First-principles data

## ReMgBa₂N₄ (P2₁/m)
r2SCAN results
vibrational free energy (50 K): 57 meV/atom
vibrational free energy (100 K): 54 meV/atom
vibrational free energy (200 K): 40 meV/atom
vibrational free energy (298 K): 18 meV/atom
vibrational free energy (600 K): -87 meV/atom
vibrational free energy (1000 K): -282 meV/atom

## In₄BiAgS₈ (R3m), for T = 300 K
r2SCAN results
cubic forces at classical thermal displacements percent of harmonic: 20
four phonon percent of heat carrying phonons scattering: 12
tunnelling percent of conductivity: 13

## Fe2WO6 (Pbcn)
r2SCAN+U results
theoretical least direct gap: 2.04 eV
theoretical band gap with spin-orbit coupling: 2.03 eV

## WYN₃ (R3c), conduction electrons
HSE06+SOC results
highest power factor over relaxation time (300 K): 24 ×10¹⁰ W/(m K² s)
highest power factor over relaxation time (600 K): 45 ×10¹⁰ W/(m K² s)
highest power factor over relaxation time (900 K): 63 ×10¹⁰ W/(m K² s)

## Fe5Si3O12 (Cc)
r2SCAN+U and HSE06 results
remark: signs depend on the cell's orientation
piezoelectric strain coefficient (d11): 1.4 pC/N
piezoelectric strain coefficient (d12): -0.2 pC/N
piezoelectric strain coefficient (d13): -0.3 pC/N
piezoelectric strain coefficient (d15): 0.5 pC/N
piezoelectric strain coefficient (d24): -0.3 pC/N
piezoelectric strain coefficient (d26): 1.0 pC/N

## Y₂OS₂ (P2₁/c), conduction electrons
HSE06+SOC results
highest power factor over relaxation time (300 K): 15 ×10¹⁰ W/(m K² s)
highest power factor over relaxation time (600 K): 26 ×10¹⁰ W/(m K² s)
highest power factor over relaxation time (900 K): 30 ×10¹⁰ W/(m K² s)

## Ca2P2S6 (P21/c), at 600 K
r2SCAN results
frequency below which heat is carried in 100 nm grains (50%): 48 cm-1
frequency below which heat is carried in 100 nm grains (90%): 140 cm-1

## D019 SnFe₃ (P6₃/mmc)
r2SCAN results
percent change of axes for 1 percent of volume (a): 0.37
percent change of axes for 1 percent of volume (c): 0.26

## AgBSe₂ (C2/c), p-type carriers
r2SCAN+SOC results
Seebeck coefficient at 900 K (doping 1e+18 per cm³): 671 μV/K
Seebeck coefficient at 900 K (doping 1e+19 per cm³): 474 μV/K
Seebeck coefficient at 900 K (doping 1e+20 per cm³): 279 μV/K
Seebeck coefficient at 900 K (doping 1e+21 per cm³): 100 μV/K

## ruarsite (RuAsS) (P21/c), holes
HSE06+SOC results
Seebeck coefficient at 600 K (doping 1e+18 per cm³): 717 μV/K
Seebeck coefficient at 600 K (doping 1e+19 per cm³): 519 μV/K
Seebeck coefficient at 600 K (doping 1e+20 per cm³): 326 μV/K
Seebeck coefficient at 600 K (doping 1e+21 per cm³): 154 μV/K

## AlCu₂BSe₄ (I4̄)
r2SCAN results
largest shear thickness coupling k2: 0.2 %
largest clamped film e31f: 0.14 C/m²
largest harvesting figure: 0.2 GPa

## 2H-molybdenum diselenide
r2SCAN+rVV10 results
mean linear thermal expansion (1000 K): 8.5 ppm/K
mean linear thermal expansion (1300 K): 8.5 ppm/K

## Cu₃PSe₃S (Cm)
r2SCAN results
rms displacement at 298 K (Cu, a): 0.131 Å
rms displacement at 298 K (Cu, b): 0.126 Å
rms displacement at 298 K (Cu, c): 0.126 Å
rms displacement at 298 K (P, a): 0.087 Å
rms displacement at 298 K (P, b): 0.085 Å
rms displacement at 298 K (P, c): 0.086 Å

## CdCs₃Cl₅ (I4/mcm), conduction electrons
HSE06+SOC results
highest power factor over relaxation time (300 K): 2.9 ×10¹⁰ W/(m K² s)
highest power factor over relaxation time (600 K): 7.7 ×10¹⁰ W/(m K² s)
highest power factor over relaxation time (900 K): 13 ×10¹⁰ W/(m K² s)

## VMgO₃ (Cmcm), for T = 600 K
r2SCAN+U results
frequency below which heat is carried (50%): 73 cm-1
frequency below which heat is carried (90%): 485 cm-1

## HfSc₂MgO₆ (R3)
r2SCAN results
refractive indices for light polarised (across c): 2.037
refractive indices for light polarised (along c): 1.974

## Pt₄BaAs₆ (C2/c)
r2SCAN results
remark: without LO-TO splitting
top optical phonon: 277 cm-1

## zinc monoarsenide (P1̄), for T = 300 K
r2SCAN results
median speed (heat carriers along the worst direction): 1.3 km/s
median lifetime (heat carriers along the worst direction): 16 ps

## Sr₂LiGe₃ (Fmmm), conduction electrons
HSE06+SOC results
Seebeck coefficient at 900 K (doping 1e+18 per cm³): -22 μV/K
Seebeck coefficient at 900 K (doping 1e+19 per cm³): -22 μV/K
Seebeck coefficient at 900 K (doping 1e+20 per cm³): -25 μV/K
Seebeck coefficient at 900 K (doping 1e+21 per cm³): -44 μV/K

## AuLi₃O₃ (P4₂/mnm)
r2SCAN results
highest phonon frequency: 686 cm-1
highest longitudinal phonon frequency at gamma: 686 cm-1
mean phonon frequency: 388 cm-1
Debye temperature of the mean phonon frequency: 745 K
widest phonon gap: 26 cm-1
zero point energy: 72.2 meV/atom

## vacancy-ordered double perovskite cesium hexachlorotitanate, p-type carriers
HSE06+SOC results
highest power factor over relaxation time (300 K): 26 ×10¹⁰ W/(m K² s)
highest power factor over relaxation time (600 K): 42 ×10¹⁰ W/(m K² s)
highest power factor over relaxation time (900 K): 46 ×10¹⁰ W/(m K² s)

## Na2ZnB6O11 (C2/c)
r2SCAN results
electronic permittivity: 2.49
ionic permittivity: 4.18
refractive index: 1.58
birefringence: 0.088
reflectance below the gap: 0.050
electronic polarisability: 16.6 Å³ per formula unit

## monoclinic praseodymium scandium borate, for T = 300 K
r2SCAN results
lattice thermal conductivity (a): 3.3 W/(m K)
lattice thermal conductivity (b): 3.8 W/(m K)
lattice thermal conductivity (c): 2.4 W/(m K)

## La₄N₂Te₂Se (C2/m), p-type carriers
HSE06+SOC results
highest power factor over relaxation time (with a coefficient of at least 100 microvolt per K, 300 K): 6.7 ×10¹⁰ W/(m K² s)